Calculated properties

## Pt2Al3 in P-3m1, #164, free-standing (01-12) nanofilm (thickness 0.85 nm), 12 atomic layers, 300 K, current along [2-1-10]
PBEsol + non-self-consistent spin-orbit coupling on rescaled r2SCAN geometries results
remark: not checked against measurements
ballistic conductance per unit width at E − E_F = -0.2 eV: 5.42 G₀/nm
ballistic conductance per unit width at E − E_F = -0.1 eV: 5.43 G₀/nm
ballistic conductance per unit width at E − E_F = +0.1 eV: 5.15 G₀/nm
ballistic conductance per unit width at E − E_F = +0.2 eV: 4.34 G₀/nm

## TiSi2 in Fddd, free-standing 1.24 nm thick (010) film, with a the shortest axis and c the longest, 18 atomic layers, both faces Si-terminated and cut 0.72 Å above the next Ti layer, with 4.9 H atoms/nm² adsorbed in an ordered layer on the top face, 300 K, current along [100]
PBEsol on rescaled r2SCAN geometries results
remark: not checked against measurements
width-normalized ballistic conductance: 8.30 G₀/nm
Sharvin conductance per unit area: 0.523 ×10¹⁵ S/m²
ratio of ballistic conductance per cross-sectional area to that of the bulk: 0.778
electrical conductivity normalized to the bulk value for the same constant relaxation time: 0.499
ballistic conductance normalised by that of the bare film for the same transport direction: 0.885

## TaN in Fm-3m, #225, free-standing (100) nanofilm (thickness 0.88 nm), 4 atomic layers, 300 K, current along [011]
RPBE on rescaled r2SCAN geometries results
remark: not checked against measurements
ballistic conductance per unit width at E − E_F = -0.2 eV: 16.5 G₀/nm
ballistic conductance per unit width at E − E_F = -0.1 eV: 16.7 G₀/nm
ballistic conductance per unit width at E − E_F = +0.1 eV: 17.3 G₀/nm
ballistic conductance per unit width at E − E_F = +0.2 eV: 17.6 G₀/nm

## WC in P-6m2, #187, free-standing (0001) nanofilm (thickness 0.71 nm), 5 atomic layers, both faces W-terminated, with 6.8 H atoms/nm² adsorbed in an ordered layer on the top face, 300 K, current along [1-100]
RPBE on rescaled r2SCAN geometries results
remark: not checked against measurements
width-normalized ballistic conductance: 6.18 G₀/nm
Sharvin conductance per unit area: 0.670 ×10¹⁵ S/m²
ratio of ballistic conductance per cross-sectional area to that of the bulk: 2.44
electrical conductivity normalized to the bulk value for the same constant relaxation time: 1.90
ballistic conductance normalised by that of the bare film for the same transport direction: 1.20